Crystal; Symmetry; System; Theory; Result
gallium mononitride; -; nitrogen-site phosphorus complexed with gallium-site lithium, charge -1, spin 1/2, about C3v symmetry, nucleus: Li with 3 N at 1.95 to 1.96 Å, 1 P at 2.37 Å and 3 Ga at 2.69 Å, part of the defect, 2.37 Å from the atom with the most spin; r²SCAN on HSE06 geometries; "⁷Li Fermi contact coupling A_iso -3.87 MHz; axial component b of the ⁷Li hyperfine tensor (A∥ = A_iso + 2b) 2.06 MHz; nuclear quadrupole coupling constant of lithium-7 -0.38 MHz; integrated spin magnetization in the atom's Voronoi volume 0.040 electrons"
C; Fd-3m; Li on C's site, charge 0, spin 3/2, about C3v symmetry, nucleus: Li with 4 C at 1.74 to 1.78 Å, part of the defect, 1.74 Å from the atom with the most spin; DFT-HSE06; "⁷Li Fermi contact coupling A_iso -4.74 MHz; axial component b of the ⁷Li hyperfine tensor (A∥ = A_iso + 2b) 0.63 MHz; nuclear quadrupole coupling constant of lithium-7 0.00 MHz; integrated spin magnetization in the atom's Voronoi volume 0.316 electrons; l = 0 projected spin population in the atom's PAW sphere 0.001 electrons; Np↑ − Np↓ in the atom's PAW sphere 0.100 electrons"
aluminium nitride; -; aluminum-site lithium complexed with aluminum-site germanium, charge 0, spin 1/2, about Cs symmetry, nucleus: Li with 4 N at 1.94 to 2.33 Å, part of the defect, 2.33 Å from the atom with the most spin; DFT-HSE06; "⁷Li Fermi contact coupling A_iso -6.94 MHz; axial component b of the ⁷Li hyperfine tensor (A∥ = A_iso + 2b) 2.86 MHz; nuclear quadrupole coupling constant of lithium-7 -0.40 MHz; EFG asymmetry (Vxx − Vyy)/Vzz 0.17; integrated spin magnetization in the atom's Voronoi volume 0.024 electrons; l = 0 projected spin population in the atom's PAW sphere -0.001 electrons"